Calculated properties

monoclinic Na2InRhSe4 (P2/m) was studied in rev-vdW-DF2 (remark: doubtful: it includes the strain energy of another functional's geometry), where its mixing energy relative to NaRhSe2 and NaInSe2 in the R-3m structure equals 15.74 meV per atom.